At the r2SCAN meta-GGA level, KSrSb [P6_3/mmc] shows an atomic volume of 35.4 Å³/atom.
According to rSCAN, trisilver arsenide (Ag3As) [Pmmn] (remark: doubtful: it includes the strain energy of another functional's geometry) has a ΔHf of 0.08 eV per atom.